Computed values

Task: estimate the r2SCAN result for zinc-doped tetragonal Hf0.5Zr0.5O2 (space group P42/nmc) with Zn on 3.12% of its cation sites and compensating vacancies on 1.56% of its O sites (clamped to the polar phase's (111) plane at -2% biaxial strain, in its own lowest orientation, one quasi-random Zr16Hf15ZnO63 cell) (remark: not checked against measurements; the tetragonal cell is distorted, and is tetragonal only on average).
Answer: shortest cell edge in the pseudocubic setting 5.088 Å, middle pseudocubic lattice parameter 5.105 Å and max(apc, bpc, cpc) 5.263 Å

Task: estimate the RPBE result for a regular Hf-O bond near the interface of HfO2 on Si(001) (1.7 Å into the amorphous HfO2 from interface 1, the upper (001) face of Si against HfO2, total charge 0, reaction: among the atoms of Hf-O + H2, a step that breaks Si-O and H-H and forms Si-H, O-Hf and O-H) (remark: one path at one site in one model; a more direct path may be much lower; an end point may not be fully relaxed; more than one step, with one saddle converged; not checked against measurements).
Answer: activation energy of the reverse reaction 0.85 eV

Task: estimate the PBEsol + defect scattering theory result for an interstitial O atom in LaAl2 [Fd-3m, cubic] (remark: not checked against measurements).
Answer: residual resistivity increase per at.% of defects, dilute limit 22.5 μΩ cm per at.%

Q: What does rev-vdW-DF2 give for the reaction Ru(Me-amd)2(CO)* → Ru(Me-amd)2* + CO* on Ru(10-11) (Me-amd: N,N'-dimethylacetamidinate) (remark: this method missed its lab check)?
A: The reaction barrier measured from the adsorbed reactant is 0.25 eV.

Task: estimate the PBEsol result for Mn migration by the vacancy mechanism in θ-TaN [P-6m2] (path: the lowest for long-range travel within one plane, on Ta's site, paired with a vacancy of Ta) (remark: not checked against measurements).
Answer: activation barrier for hopping 3.18 eV, activation volume for migration (positive when the barrier increases with pressure) 2.9 Å3, biaxial strain sensitivity of the activation energy for migration, (001) plane, tension positive -156 meV/%, minimum strain derivative of the migration barrier over orientations, uniaxial stress along [100] (tensile strain positive) -108 meV/% and highest change in migration barrier per unit tensile strain over all orientations, uniaxial stress along [100] 51 meV/%

Q: What does PBEsol give for the band of the O-H stretch of hydrogen-bonded OH bonded to Si (the lower in wavenumber of 2 such; one mode per cell) at the reacting site after the step O-H* + HfCp(NMe2)3 → O-Hf(C5H5)(NMe2)2* + HNMe2 on α-cristobalite SiO2(101) slab bearing 4.9 single silanols (≡Si-OH) per square nanometer of surface (1.6 nm² cell) (remark: the product may have lower forms)?
A: The average interatomic distance in the bonds that stretch is 1.117 Å.

Task: estimate the r2SCAN with half a core hole result for the O atom (of those within 4 Å) whose 1s level changes most at an O vacancy (charge 0) in amorphous In-Ga-Zn-O (In:Ga:Zn = 1:2:1) (remark: such values missed their lab check; a learned potential made the glass; some sites include a lasting rearrangement of the glass).
Answer: mean change in the oxygen K-edge X-ray absorption onset energy of the same atom on introducing the defect (16 sites) -0.26 eV, shift in the O K-edge onset energy relative to the same atom in the defect-free structure, lowest value among 16 sites -0.72 eV, ΔE_onset (O K-edge XAS, same atom with defect minus without, max over 16 sites) 0.16 eV, 1σ dispersion of the change in onset position of the oxygen K absorption edge over 16 sites 0.27 eV, shift in the O K-edge absorption threshold from that of the same atom with no defect, average of the 4 sites with bonds to 2 gallium and 1 zinc atoms -0.21 eV and shift of the onset of the O K-edge absorption (relative to the same atom without the defect, mean over the 4 sites where it's bonded to 1 In, 1 Ga and 1 Zn) -0.44 eV

Task: estimate the RPBE//rev-vdW-DF2 result for Ti(NH)I2(a) → TiI2(a) + NH(a), TiN(100), N/Ti termination (remark: this method puts whole depositions too far uphill).
Answer: reaction energy relative to isolated adsorbed species, without coadsorbate interactions 1.91 eV

Q: What does HSE06-D3(BJ)//r2SCAN+rVV10 give for the reaction SiH2* → SiH* + H* (decomposition of an adsorbed fragment; the group's H moves to a surface Si atom that is bonded to its site) bridging neighbouring atoms of two dimers in one row (Si and Si) on otherwise clean Si(001)-(2×1) with one subsurface C atom directly below the reaction site (2.36 nm² cell) (remark: not checked against measurements)?
A: The reaction energy to the product at the most stable site found is -0.57 eV.

Task: estimate the PBEsol on r2SCAN+rVV10 geometries result for rutile TiO2 ((111) film clamped to the lattice of SnO2, space group Cc, the ideal rutile cell's axes a ≤ b) (remark: not checked against measurements).
Answer: mean Born effective charge Z*aa of Ti 5.35 e, mean Ti BEC along b 5.35 e, mean cc component of the Born effective charge tensor of Ti 7.12 e, mean Born effective charge Z*aa of O -2.68 e, mean O BEC along b -2.68 e and mean cc component of the Born effective charge tensor of O -3.56 e

Q: What does r2SCAN+rVV10 give for one Ne atom on free-standing pristine hexagonal bilayer SiO2 (at the transition state for passing through) (remark: within the noise)?
A: The imaginary vibrational frequency along the pathway with the membrane atoms frozen is 71 cm-1.

Task: estimate the HSE06 on r2SCAN geometries result for an O atom (bonded to 4 In; 2.91 Å from the defect) at an O vacancy holding one H (charge -1; as H on metal; the missing O was bonded to 3 In; nearest metals In at 1.9 Å, In at 2.0 Å, In at 2.4 Å, In at 2.7 Å and Zn at 4.0 Å) in amorphous In-Zn oxide (In:Zn = 5:1) (remark: such values missed their lab check; a learned potential made the glass; the structure isn't a minimum in HSE06; it may ionize in a larger cell; metals trap two of the electrons, and in HSE06 such forms are almost never as stable as charge +1; the sign means little, as η is near 1).
Answer: ¹⁷O quadrupole coupling C_Q (eQV_zz/h) -1.34 MHz